Computed values

Compound  Case  Method  Remark  Segregation energy from interstitial solution in bulk copper (negative when the solute is bound) [eV]
N at the Σ13 (320)[001] symmetric tilt grain boundary in fcc Cu  most stable interstitial site, one solute atom per 0.69 nm²  r²SCAN  this method missed its lab check  -0.78